Formula	Method	Migration barrier [eV]
S hopping along Si²⁺-O-Si⁴⁺ at a Si(001)/SiO2 interface, model A (across 29: Si-O-Si 171°)	HSE06 (VASP, on relaxed structures, cutoff ev: 550, fock grid: Normal, force limit: 0.02)	0.68
model B of the Si(110)–SiO₂ interface with one silicon atom moving along the O–Si⁴⁺–O unit around site 28 (Si–O–Si = 152° and 157°)	HSE06	0.88
arsenic diffusion via the Si⁰–Si²⁺–O pathway at the SiO₂/Si(110) interface (model E, entry 30, d(Si–Si) = 2.35 Å, ∠Si–O–Si = 138°)	HSE06	1.30
B diffusion via Si¹⁺–Si³⁺–O at the Si(001)/SiO₂ interface (q = +1, model A, entry 6, d(Si–Si) = 2.38 Å, ∠Si–O–Si = 134°)	r2SCAN (VASP, relaxed, force limit: 0.035, mesh: 3)	1.22